Simulation summary

Crystal & Space group & Theory & Result \\
\hline
MnCs3Br5 & I4/mcm & r2SCAN+U+rVV10 & principal EFG component V_zz at the Mn site -0.68 ×10²¹ V/m²; Mn-site field-gradient asymmetry parameter 0.00; Mn NQCC (absolute value) 5.41 MHz; highest Mn NQR frequency 1.62 MHz \\
PdSe4S2Br2 & P-1 & r2SCAN+rVV10 & nearest-neighbour Se–S distance 2.20 Å; nearest-neighbour Pd–Se distance 2.41 Å; nearest-neighbour Pd–Br distance 2.46 Å \\
Ga2Ba5Ge & I4/mcm & r²SCAN & saturation magnetisation μ_0M_s 0.063 T; DOS spin polarization at E_F 65 % \\
GaPd8Mg2 & C2/m & r²SCAN & real part of the dielectric constant at a wavelength of 633 nm -7.5; imaginary part of the dielectric function at 633 nm 19 \\